Computed values

RPBE//r2SCAN+rVV10 predicts that the etch step (*Si)SiF3 + H2O(g) → *SiH + SiF3(OH)(g) (H2O breaking the last Si-Si back bond; once the site has reacted with 2 F2) on F-terminated Si(111) (one F per surface Si atom) (cell area 1.15 nm²) (remark: r2SCAN+rVV10 missed its lab check on barriers; an adsorbed atom starts beneath the surface; may include the relief of strain in an etched pit; other bonds change too) has a reverse barrier height measured from the adsorbed product state of 2.59 eV.

HISS predicts that V_O defect in the interface region of a-SiO2 on a-InGaZnO4, interface model 2 (6.6 Å into the amorphous InGaZnO4 from interface 1, total charge +1, reaction: H in the O vacancy → the vacancy + H on a nearby anion) (remark: one path at one site in one model; the products have a lower arrangement; not checked against measurements) has an E_a,rev of 1.34 eV and a reaction energy ΔE_r (E_FS − E_IS) of 0.33 eV.